| compound | space group | case | method | remark | IP [eV] |
|---|---|---|---|---|---|
| NbO4Y | P2/c | (001) surface, 10.6 Å film | GGA-PBE | - | 7.19 |
| MgSiO3 | C2/m | (100) surface, 15.6 Å film | GGA-PBE | - | 6.55 |
| In2PSb | R3m | (11-20) surface, 6.6 Å film | PBEsol+D3(BJ) | - | 4.80 |
| CdSiCTe | P3m1 | (11-20) surface, 5.8 Å film | GGA-PBE | - | 4.38 |
| Ag2HgSiTe4 | I-42m | (100) surface, 6.3 Å film | GGA-PBEsol | - | 5.10 |
| InN2Sc | P3m1 | (11-20) surface, 5.3 Å film | GGA-PBE | - | 4.40 |
| Ga2STe | - | 2D form | r²SCAN+rVV10 | doubtful | 5.09 |
| GaN2Sc | P3m1 | (11-20) surface, 6.7 Å film | LAK | - | 4.63 |
| AgReO4 | I41/a | (001) surface, 5.7 Å film | r²SCAN | - | 7.31 |
| SSeSn | Pm | 2D form, 1 layer | PBE+D3 | - | 6.32 |
| zinc-blende SiSn | - | (110) surface, 10.6 Å film, hydrogen-capped | LAK | - | 4.75 |
| InN3ScY | I4mm | (110) surface, 4.7 Å film | DFT-LDA | - | 3.94 |